Relaxed structures from a DFT study of these cases:
- the reaction Ca* + 2 F* → Ca vacancy + CaF2(g) at a top Ca atom (originally bonded to 7 F) on CaF2(111)
- the reaction Ca* + 2 F* + 2 PMe3(g) → Ca vacancy + CaF2(PMe3)2(g) at a top Ca atom (originally bonded to 7 F) on CaF2(111)
- the etch reaction CaF2(s) + 2 PMe3(g) → CaF2(PMe3)2(g) of bulk CaF2 (Fm-3m)
- a top Ca atom (originally bonded to 7 F) carrying 1 PMe3 on CaF2(111)

They can include metastable forms and reference structures, such as a clean host or a free molecule. Learned potentials proposed many of the starting structures, and made any amorphous part.

A molecule (C6CaF2H18P2), relaxed in r2SCAN+rVV10:
29
C6CaF2H18P2
Ca -0.247 -0.369 1.562
F 1.026 -1.852 2.151
F -1.689 0.81 2.4
P 0.221 2.414 0.61
C -1.401 2.869 -0.102
C 0.224 3.414 2.138
C 1.386 3.338 -0.462
H -2.17 2.468 0.559
H -1.518 2.425 -1.092
H -1.509 3.953 -0.184
H 0.015 4.465 1.925
H 1.19 3.339 2.638
H -0.547 3.007 2.794
H 1.118 4.395 -0.52
H 1.379 2.916 -1.467
H 2.398 3.252 -0.067
P -0.243 -2.429 -0.59
C -1.02 -2.741 -2.219
C -0.531 -4.006 0.287
C 1.538 -2.566 -0.979
H -2.102 -2.812 -2.106
H -0.65 -3.668 -2.665
H -0.805 -1.915 -2.897
H -1.593 -4.131 0.5
H -0.184 -4.857 -0.304
H 0.016 -3.959 1.229
H 1.855 -1.73 -1.603
H 2.082 -2.529 -0.034
H 1.761 -3.501 -1.5

A molecule (C6CaF2H18P2), relaxed in r2SCAN+rVV10:
29
C6CaF2H18P2
Ca -0.592 1.788 0.386
F -1.259 3.635 0.808
F 0.383 1.016 -1.263
P -2.378 -0.328 -0.725
C -1.341 -1.782 -1.114
C -4.001 -1.095 -0.358
C -2.647 0.358 -2.398
H -1.819 -2.423 -1.858
H -1.149 -2.367 -0.213
H -0.394 -1.408 -1.502
H -4.314 -1.764 -1.162
H -4.755 -0.318 -0.23
H -3.942 -1.663 0.571
H -3.347 1.193 -2.355
H -1.687 0.723 -2.764
H -3.038 -0.401 -3.08
P 1.993 0.681 1.389
C 3.17 1.635 0.366
C 2.902 0.514 2.97
C 2.175 -0.985 0.66
H 3.263 2.652 0.748
H 4.157 1.166 0.355
H 2.769 1.675 -0.648
H 2.361 -0.152 3.642
H 2.982 1.488 3.454
H 3.907 0.115 2.81
H 3.22 -1.303 0.649
H 1.589 -1.714 1.221
H 1.794 -0.936 -0.36
